First-principles data

When the yttrium-hydrogen pair (Y_Al–H_i) in aluminium nitride (charge 0, spin 1/2, about Cs symmetry, nucleus: N with 3 Al at 1.87 Å and 1 Y at 2.22 Å, 2.28 Å from the atom with the most spin) is calculated with DD-PBE0 on HSE06 geometries (remark: this charge is never the stable one), the ¹⁴N isotropic hyperfine coupling constant is 5.62 MHz, the ¹⁴N anisotropic hyperfine constant b (A∥ = a + 2b) is 2.41 MHz, the ¹⁴N NQCC is -1.03 MHz and the atomic spin population (Voronoi partitioning) is 0.041 electrons.